First-principles data

* perovskite SrZrO3, stress-free, space group Pnma, pseudocubic axes a ≤ b ≤ c: PBEsol on r2SCAN+rVV10 geometries (remark: not checked against measurements) average Born effective charge of Sr along the a axis 2.45 e, mean Born effective charge Z*bb of Sr 2.51 e, average c-axis Born charge of strontium 2.51 e, average Born effective charge of Zr along the a axis 5.95 e, mean Born effective charge Z*bb of Zr 5.94 e, average c-axis Born charge of zirconium 5.94 e
* hafnium zirconate [Pc], F(O)-v(Zr) associate, polar orthorhombic phase, Hf and Zr in alternate (001) planes, charge -3, on the O site with 2 Zr at 2.04 to 2.16 Å and 1 Hf at 2.13 Å, atom: F with 1 Hf at 2.11 Å, 1 Zr at 2.19 Å and 2 O at 2.46 to 2.71 Å, part of the defect: PBEsol ΔSCF on r2SCAN geometries (remark: such values missed their lab check, which had only other elements) F 1s binding energy minus that of fluorine substituting for oxygen in charge state +1 -1.73 eV
* polar orthorhombic (Pca21) Hf0.5Zr0.5O2 with Al on 6.25% of the cation sites, compensating vacancies on 1.56% of the O sites and uncompensated vacancies on 3.12% of the O sites, stress-free, one quasi-random Hf15Zr15Al2O61 cell, single domain, axis 1 the long one and 3 along the polarization as counted from fluorite: r2SCAN+rVV10 (remark: not checked against measurements) elastic stiffness C44 74 GPa, elastic stiffness C55 65 GPa, elastic stiffness C66 113 GPa
* freestanding HfO2 membrane with (010) faces and 6 cation layers, derived from the monoclinic P21/c polymorph, NH groups replacing surface oxygen one for one, 2 per 26 Å² on each face: one-shot HSE06 on r2SCAN+rVV10 orbitals and geometries (remark: this method missed its lab check; sensitive to the arrangement of H; the k-mesh can miss a band edge) ionization energy (IE) from the bulk VBM to the mean vacuum level of the two faces 6.53 eV
* YCuP2 [P4/nmm], r2SCAN structure: DFT-HSE06 ballistic conductance per unit area across the (001) plane 0.0770 ×10¹⁵ S/m², ballistic conductance per unit area across the (100) plane 0.519 ×10¹⁵ S/m², ballistic conductance per unit area across the (110) plane 0.450 ×10¹⁵ S/m², ballistic conductance per unit area across the (101) plane 0.486 ×10¹⁵ S/m², ballistic conductance per unit area across the (111) plane 0.434 ×10¹⁵ S/m²
* 4H-SiC [P63mc], F on C's site next to interstitial O, 4H polytype, charge +1, on the C site with 4 Si at 1.89 Å, atom: O with 2 Si at 1.64 Å and 1 F at 2.07 Å, part of the defect: HSE06 ΔSCF on r2SCAN geometries (remark: such values missed their lab check) O 1s binding energy minus that of oxygen substituting for carbon in charge state +2 -2.54 eV
* an interstitial H2 molecule in amorphous In-Ga-Zn oxide (In:Ga:Zn = 2:1:1), Fermi level at the conduction band minimum, against H2 gas: HSE06 (relaxed in HSE06) (remark: a learned potential made the glass; not checked against measurements) std. dev. of E_form among sites neighboring voids where H2 does not dissociate (charge 0) 0.18 eV
* HfF4(100) with one added HfF4 unit, reaction Hf* + F* + C2H6(g) → Hf(C2H5)* + HF(g) at the added Hf atom (originally bonded to 6 F), cell area 1.52 nm²: HSE06-D3(BJ)//r2SCAN+rVV10 (remark: not checked against measurements) reaction energy of the ligand's uptake 2.23 eV
* F⁺ elimination from GeHF2⁺ in vacuum to yield GeHF: ωB97M-V//ωB97X-D3(BJ) (remark: not checked against measurements) dissociation energy D_0 12.23 eV
* iron cluster (n = 4) on a monolayer WSe2 support, most stable flat-lying geometry: r2SCAN+rVV10 (remark: the flat form isn't level) shortest intracluster Fe–Fe distance 2.29 Å, d_min to surface Se 2.34 Å, net atomic charge summed over the cluster, Bader method 0.85 e, total Hirshfeld spin moment of the cluster 12.1 Bohr magnetons, E_adh, frozen free-cluster reference (positive = bound) 2.22 eV
* amorphous phase of InGaZnO4 (3 K/ps quench), In atom (neighbours O at 2.05, 2.08, 2.08, 2.27 and 2.48 Å; nearest metal In at 3.17 Å; 4.04 Å from the defect) at an O vacancy (charge +1; the missing O was bonded to 2 In and 1 Zn; nearest metals In at 2.0 Å, In at 2.1 Å, Zn at 2.1 Å, Ga at 2.9 Å and Zn at 3.4 Å): LAK on r2SCAN geometries (remark: not checked against measurements; a learned potential made the glass; the isotropic part lacks core polarization; this form is never the stable one in HSE06) ¹¹⁵In hyperfine tensor average (Axx + Ayy + Azz)/3 121 MHz, principal value of A(¹¹⁵In) with the smallest magnitude 117 MHz, ¹¹⁵In hyperfine coupling tensor principal component (intermediate in magnitude) 117 MHz, largest-magnitude principal value of the ¹¹⁵In hyperfine tensor 129 MHz
* one W atom filling a single Al vacancy 2.2 Å beneath the Al/Ir-terminated (110) facet of IrAl: rev-vdW-DF2 signed vertical distance of W above the clean slab's top atoms -2.08 Å, displacement Δr of W from its nominal lattice site 0.17 Å, shortest W–Ir distance 2.48 Å, shortest W–Al distance 3.00 Å, W Bader charge 1.17 e, max. host atom displacement 0.13 Å
* CHNHCHC adsorbed on Ni(111): rev-vdW-DF2 (remark: this method missed its lab check) energy of formation from CH4(g), NH3(g) and H2(g) 3.85 eV
* amorphous In-Ga-Zn oxide (In:Ga:Zn = 3:1:1), In atom (with a share of the trapped electrons; neighbours O at 2.16, 2.19, 2.29 and 2.33 Å; nearest metal In at 2.81 Å; 3.61 Å from the defect) at interstitial H (charge -1; as a hydroxyl; nearest metals In at 2.5 Å, Zn at 2.7 Å, In at 2.7 Å, In at 2.8 Å and In at 3.1 Å): r2SCAN ΔSCF (remark: not checked against measurements; a learned potential made the glass; it may ionize in a larger cell; metals trap two of the electrons, and in HSE06 such forms are almost never as stable as charge +1; includes a lasting rearrangement of the glass; without the cell's charged background, about 0.2 eV higher per unit of positive charge) In 3d binding energy relative to the average for indium in the defect-free film -0.49 eV
* the reaction Al(CH3CH(CH2)CH3)2(Cp)* → Al(CH3CH(CH2)CH3)2* + (Cp)* on Al-terminated θ-CuAl2(001): harmonic transition-state theory on r2SCAN+rVV10//rev-vdW-DF2 (remark: the same calculation in rev-vdW-DF2 missed its lab check on barriers; an earlier saddle may be higher; no saddle was found on the path) log₁₀ of the forward rate constant kf (s⁻¹) at 200 °C 12.6, log₁₀ of the forward rate constant kf (s⁻¹) at 300 °C 12.7, log₁₀ of the forward rate constant kf (s⁻¹) at 400 °C 12.8, log10 of the reverse rate constant in s⁻¹ at 300 °C, per site at unit coverages 9.4, log10 of the reactive sticking coefficient at 300 °C 0.0
* near-interface Si dangling bond (back bonds: 2 Si, 1 O) in HfSiO4 on Si(001), 0.6 Å into the Si from interface 2, the lower (001) face of Si against HfSiO4, total charge 0, reaction: Si-H → bare Si + H in a nearby bond: HISS + transition-state theory with a kT/h prefactor (remark: one path at one site in one model; the same calculation in HSE06 missed its lab check) log10 of the ZPE-corrected forward rate constant in s⁻¹ at 125 °C -24.4, log10 of the ZPE-corrected forward rate constant in s⁻¹ at 400 °C -8.9